We ran r²SCAN-D4//ωB97X-D3(BJ) on gaseous SiMe2Ph (name: dimethyl(phenyl)silicon) (remark: not checked against measurements) and found that its IP_vert is 6.86 eV, its AIE is 5.98 eV, its vertical electron affinity (VEA) is 0.59 eV, its adiabatic electron affinity (EA_a) is 1.01 eV and its E(neutral) − E(anion) at the anion's equilibrium geometry is 1.53 eV.

When gaseous ZnCl(NC4H8)⁻ (doublet, anion of: chloro(pyrrolidino)zinc) is calculated with ωB97X-D3(BJ), the charge on the Zn atom from Hirshfeld population analysis (HPA) is 0.05 e, the charge on the Cl atom from Hirshfeld population analysis (HPA) is -0.51 e, the Hirshfeld charge on the pyrrolidino ligand is -0.54 e, the Hirshfeld spin density on Zn is 0.79, the Hirshfeld spin density on Cl is 0.08 and the Hirshfeld spin population on the pyrrolidino ligand is 0.13.

When Ti on Si's site next to a vacancy of N in β-Si3N4 (space group P63/m) (charge 0, spin 1/2, on the N site with 3 Si at a mean 1.73 Å, about Cs symmetry, nucleus: Si with 3 N at 1.75 Å, 2.77 Å from the atom with the most spin) is calculated with PBEsol on HSE06 geometries, the site spin magnetisation (Voronoi-cell integration) is 0.111 electrons.

We ran r²SCAN on r²SCAN+rVV10 geometries on a surface Al atom (bonded to F and 4 O, and to O of the adsorbate; 1.7 Å below the adsorbate-free surface's top heavy atom) beside intact adsorbed H2O on non-crystalline Al2O3 carrying 7.2 fluorine atoms per nm² of surface (areal coverage of 0.90 per square nanometer) (remark: one small patch, and a learned potential made the glass; the surface is metastable, as it has a lower form; a bond of the surface opens) and found that its Bader effective charge of aluminum in the ground state is 2.53 e and its Al Bader charge (core-hole state, incl. hole charge) is 2.99 e.

We ran scalar-relativistic Hartree-Fock on an isolated pair of neutral Cd and Hg atoms (lowest electronic state found, relative to the separate atoms) (remark: not checked against measurements) and found that its interatomic potential at 0.9 Å is 508.1 eV, its interatomic potential at 1 Å is 327.4 eV, its interatomic potential at 1.1 Å is 213.9 eV, its interatomic potential at 1.2 Å is 142.5 eV, its interatomic potential at 1.3 Å is 95.86 eV and its interatomic potential at 1.4 Å is 63.95 eV.

We ran r²SCAN+rVV10//rev-vdW-DF2 on the reaction of adsorbed MoO2Cl2 with adsorbed H to give adsorbed MoO2Cl and adsorbed HCl on Mo(110) pre-covered with 10.7 H atoms per nm² (surface cell area 1.12 nm²) (remark: the same calculation in rev-vdW-DF2 missed its lab check on clean surfaces' barriers; only an estimate, as no saddle converged; the clean surface's value is doubtful) and found that its ΔEa,app (covered − clean), with gas-phase reference states is 0.90 eV.

When the jump of one matrix zirconium atom into an adjacent vacant zirconium site in Zr2Si (space group #140) (3.17 Å hop along (0.18, 0.18, -0.5) in fractional coordinates) is calculated with DFT (r2SCAN) (remark: not checked against measurements; not relaxed in its magnetic state), the migration energy Em is 1.77 eV.

When the reaction O-H* + Si2Cl6 → O-Si(SiCl3)Cl2* + HCl on amorphous SiO2 with 4.1×10¹⁴ OH/cm² (1.45 nm² supercell) is calculated with r²SCAN+rVV10 (remark: one patch of a glass that a learned potential made; the slab has a lower form), the r(Si–O) for the bond formed, product structure is 1.63 Å.